DFT results

crystal; case; method; remark; result
H-free a-SiO_xC_y with 9 at.% C (cell composition Si₄₂C₁₀O₆₄); reaction Si-C + CH3OH → Si-OCH3 + H-C of one molecule with one Si-C bond, at one 1.97 Å bond picked for a low product, with the attacked Si bonded to 3 O and 1 C, and the leaving C to 4 Si at angles of 100°, 110° and 111° to the bond, with the molecule beside it, before it reacts; r2SCAN+rVV10; "the glass is a bond-switching model; other bonds change too"; "distance from the attacked Si to the leaving C 1.96 Å; distance from the attacked Si to the molecule's O 5.78 Å; distance from the molecule's O to the transferred H 0.97 Å; distance from the leaving C to the transferred H 5.61 Å"
amorphous SiOCN with 11% H (modelled as Si40O40N18C10H14); reaction Si-C + HCl → Si-Cl + H-C of one molecule with one Si-C bond, at one 2.03 Å bond picked for a low transition state, with the attacked Si bonded to 1 O, 1 N and 2 C, and the leaving C to 4 Si at angles of 99°, 115° and 116° to the bond, with the molecule beside it, before it reacts; r2SCAN+rVV10; the glass is a bond-switching model; "distance from the attacked Si to the leaving C 2.02 Å; distance from the attacked Si to the molecule's Cl 3.84 Å; distance from the molecule's Cl to the transferred H 1.30 Å; distance from the leaving C to the transferred H 3.64 Å"